Crystal  Symmetry  System  Method  Remark  Result  expt.
Cs3Ag2I (cesium silver iodide)  C2/c, #15  -  r2SCAN  -  atomic volume 56.8 Å3/atom  -
MgZn7O8  C2/m  neutral O vacancy (site 2 of 4), 48-atom cell, from the pure elements  PBEsol  -  defect formation enthalpy ΔHf 4.39 eV  -
PbMn2Br6 (lead manganese bromide)  C2/m, #12  ultrathin sheet, 1 layer  rVV10  doubtful  harmonic average of the effective mass of holes over crystal directions 0.861 m_0  -
Ga2NAs  R3m, #160  (11-20)-oriented surface, 7.2 Å film  r2SCAN  -  CBM depth below vacuum 4.35 eV  -
Y-Ir-In compound Y3Ir2In4  P-6, #174  neutral Ir_Y center, 27-atom cell, from the pure elements  r2SCAN  -  defect formation enthalpy ΔHf 3.32 eV  -
LaRhSi  P213  (001) surface, 6.3 Å film  PBEsol  -  near-Fermi-level density of states (DOS, window half-width ≈ 0.2 eV) 0.622 states/eV per atom  -
Al3Ga3P5Sb  P3m1, #156  neutral v_Ga center (site 1 of 3), 36-atom cell, from the pure elements  PET-OMAD-S (machine-learned potential)  -  defect formation enthalpy ΔHf 4.02 eV  -
ordered Ba0.5Sr0.5Au2  -  film, in (100) orientation,, about 7 Å thick ({11-20} on the underlying hexagonal axes), with Ni for the outermost Au  HSE06  doubtful  work function Φ 2.90 eV  -
Ag2TeS2Se  Cmc21, #36  (010)-oriented surface, 12.6 Å film  r2SCAN  -  surface energy per unit area 0.03 J m⁻²  -
D03 AlCu3  -  Zn_Cu center (next to 8 Cu), 1 in 24  r2SCAN  doubtful: the k-mesh, or the interpolation on it, may be too coarse  near-Fermi-level density of states (DOS, window half-width ≈ 0.4 eV) 0.263 states/eV per atom  -
α-quartz silicon dioxide  -  (0001)-oriented surface, 9.1 Å film  LDA  -  ionization potential 8.38 eV  SiO2 (amorphous): ionisation energy = 9.4 eV
Al3Cu2CoZrHf2  Amm2, #38  (110)-oriented surface, 5.6 Å film  PBEsol+DMFT  -  long-time d-shell moment in the paramagnet (maximum over sites) 0.150 Bohr magnetons; max. d-shell μ_inst 1.411 Bohr magnetons; mass enhancement m*/m 1.062  -
PdCu4Sb (palladium copper antimonide)  F-43m, #216  -  r2SCAN  -  near-Fermi-level density of states (DOS, window half-width ≈ 0.4 eV) 0.399 states/eV per atom  -
Mg2Zn2SSeTe2  P-4  -  HSE06  -  ρ_calc 4.236 g cm⁻³; average distance from each atom to its closest neighbor 2.503 Å; a 5.977 Å; length of lattice vector c 11.98 Å; mean nearest-neighbour (NN) distance of magnesium for a coordination number of 4 2.638 Å  -
IrZn2Ge  P63/mmc  (0001) surface, 8.2 Å film  WC  doubtful: it includes the strain energy of another functional's geometry  surface energy per unit area 1.20 J m⁻²  -
Al4InAs4Sb  Imm2, #44  -  PBEsol  -  atomic volume 25.0 Å3/atom  -
half-Heusler BiPdGd  -  -  r²SCAN-L  -  max. atomic spin moment ms 6.770 Bohr magnetons  -
Y-Sc compound Y3Sc2  -  film, in (001) orientation,, about 8 Å thick ({11-21} on the underlying hexagonal axes), with La for the outermost Sc  r2SCAN  -  calculated electronic band gap 0.00 eV  -
IrO2  P42/mnm  V substituting for Ir, 1 in 8  r²SCAN+rVV10  -  substitution energy E_sub -5.05 eV  -
CrZrCN  R3m  -  r2SCAN  not the ground state  calculated electronic band gap 0.00 eV  -
MgBe2P2 (magnesium beryllium phosphide)  P-3m1, #164  (11-20)-oriented surface, 7.3 Å film  HSEsol  -  CBM depth below vacuum 3.48 eV  -
MgVN2 (magnesium vanadium nitride)  R-3m, #166  (11-20)-oriented surface, 7.2 Å film  LDA  -  magnetization M 0.05 μB per atom  -
SrAg3Ga2  P6/mmm  -  HSE06  -  near-Fermi-level density of states (DOS, window half-width ≈ 0.4 eV) 0.391 states/eV per atom  -
Zn4Mg4S3O2SeTe2  Pmm2, #25  -  r2SCAN  -  ΔHf -1.21 eV per atom  -